Simulation summary

## zirconium trichloride (space group P6_3/mcm), +0.8% (0001) biaxial strain
rev-vdW-DF2 results
remark: doubtful: the k-points may have missed a band edge, or a crossing of bands
N(E) within ~0.2 eV of EF: 0.260 states/eV per atom

## romarchite (tin monoxide), -1.2% (001) biaxial strain
r2SCAN+rVV10 results
N(E) within ~0.2 eV of EF: 0.042 states/eV per atom

## SiC (space group P63/mmc), +2% uniaxial strain along [11-20]
PW91 results
N(E) within ~0.2 eV of EF: 0.109 states/eV per atom

## TaWMoRu (space group F-43m), +3% (001) biaxial strain
PW91 results
N(E) within ~0.2 eV of EF: 0.843 states/eV per atom
avg. Fermi velocity vF: 3.564 10⁵ m/s

## ZrWN2 (space group P-6m2)
MS2 results
N(E) within ~0.2 eV of EF: 0.383 states/eV per atom
avg. Fermi velocity vF: 6.310 10⁵ m/s

## PtAuNi2Si4 (space group Pm)
DFT (LDA) results
N(E) within ~0.2 eV of EF: 0.384 states/eV per atom

## ZrWSe2Te2 (space group P2/m)
r2SCAN+SOC results
N(E) within ~0.2 eV of EF: 0.577 states/eV per atom

## AgAl (space group Pm)
DFT (LDA) results
N(E) within ~0.2 eV of EF: 0.281 states/eV per atom

## Co2PdNi3 (space group P3m1)
revTPSS results
N(E) within ~0.2 eV of EF: 1.161 states/eV per atom
spin polarization near EF: -71.88 %
maximum local spin moment: 1.815 μB

## CuPt-ordered In2AsSb (space group R3m), +1.6% (11-20) biaxial strain
LAK results
remark: doubtful
N(E) within ~0.2 eV of EF: 0.012 states/eV per atom

## InAs (space group P63/mmc)
DFT (PBEsol) results
N(E) within ~0.2 eV of EF: 0.395 states/eV per atom
avg. Fermi velocity vF: 7.898 10⁵ m/s
total energy per atom referenced to the wurtzite (B4) structure: 176.5 meV/atom

## hcp Fe (space group P63/mmc)
DFT (r2SCAN) results
N(E) within ~0.2 eV of EF: 1.152 states/eV per atom
avg. Fermi velocity vF: 3.841 10⁵ m/s

## Zr2Si3C3Sn2 (space group P3m1), on the lattice of Ge2Si3C3Sn2
rev-vdW-DF2 results
N(E) within ~0.2 eV of EF: 0.493 states/eV per atom

## Ga2AsSb (space group P-4m2)
DFT (PBE) results
remark: doubtful: the k-mesh, or the interpolation on it, may be too coarse
N(E) within ~0.2 eV of EF: 0.370 states/eV per atom

## WMo5 (space group C2/m), (100) in-plane biaxial strain of +3%, no out-of-plane cell relaxation
WC results
N(E) within ~0.2 eV of EF: 0.612 states/eV per atom

## AlMoCo2 (space group Cmmm)
AM05 results
N(E) within ~0.2 eV of EF: 0.799 states/eV per atom
avg. Fermi velocity vF: 2.742 10⁵ m/s

## rutile vanadium dioxide (space group P4_2/mnm)
DFT (PBEsol) results
N(E) within ~0.2 eV of EF: 0.502 states/eV per atom
spin polarization near EF: 82.82 %
maximum local spin moment: 1.014 μB

## HfTaTi2Si4 (space group Pmm2)
RPBE results
N(E) within ~0.2 eV of EF: 0.571 states/eV per atom

## Ni2PtPd (space group P4/mmm)
DFT (PBE) results
N(E) within ~0.2 eV of EF: 1.510 states/eV per atom
avg. Fermi velocity vF: 2.633 10⁵ m/s
spin polarization near EF: -67.21 %
maximum local spin moment: 0.771 μB
Drude ħω_p (rms average over x, y and z): 6.260 eV
in-plane Drude plasma frequency: 6.452 eV

## LiNiOS (space group R3m), at 16 gigapascals
DFT (PBE) results
N(E) within ~0.2 eV of EF: 0.511 states/eV per atom
avg. Fermi velocity vF: 2.988 10⁵ m/s

## TaWMoP3 (space group Cm)
LAK results
N(E) within ~0.2 eV of EF: 0.479 states/eV per atom

## K2PbCuCl6 (space group Fm-3m)
DFT (PBE) results
remark: doubtful
N(E) within ~0.2 eV of EF: 0.195 states/eV per atom

## Ti4Si3Ge (space group P2/m), (001) in-plane biaxial strain of +2.4%, no out-of-plane cell relaxation
DFT (PBEsol) results
N(E) within ~0.2 eV of EF: 0.554 states/eV per atom
strain-induced change in total energy: 12.91 meV/atom
mean biaxial stress (tension positive): 6.354 GPa

## SnReS2Se2 (space group P3m1), +1.5% (0001) biaxial strain
DFT (r2SCAN) results
N(E) within ~0.2 eV of EF: 0.344 states/eV per atom

## hcp Cu (space group P63/mmc), at 9 GPa
DFT (PBEsol) results
N(E) within ~0.2 eV of EF: 0.314 states/eV per atom
avg. Fermi velocity vF: 10.07 10⁵ m/s

## TiNbN2 (space group C2/m), -1.5% uniaxial strain along [010]
DFT (PBEsol) results
N(E) within ~0.2 eV of EF: 0.423 states/eV per atom
strain-induced change in total energy: 2.839 meV/atom
uniaxial stress σ (positive in tension): -5.743 GPa

## Ta3NbRu4 (space group I4/mmm), at 4 GPa
DFT (PBE) results
N(E) within ~0.2 eV of EF: 0.863 states/eV per atom

## TiMo3CN3 (space group P3m1)
DFT (r2SCAN) results
N(E) within ~0.2 eV of EF: 0.307 states/eV per atom

## Hf2TiMoSi4 (space group Pmmm), at 4 gigapascals
DFT (LDA) results
N(E) within ~0.2 eV of EF: 0.629 states/eV per atom

## BC8 germanium, -3% (111) biaxial strain
DFT (r2SCAN) results
N(E) within ~0.2 eV of EF: 0.164 states/eV per atom

## WMo (space group Ama2), -1.2% [010] uniaxial strain
DFT (r2SCAN) results
remark: doubtful
N(E) within ~0.2 eV of EF: 0.381 states/eV per atom

## RuMo2Al (space group Fm-3m), on the lattice of RuCo2Al
DFT (PBE) results
N(E) within ~0.2 eV of EF: 0.950 states/eV per atom
avg. Fermi velocity vF: 4.344 10⁵ m/s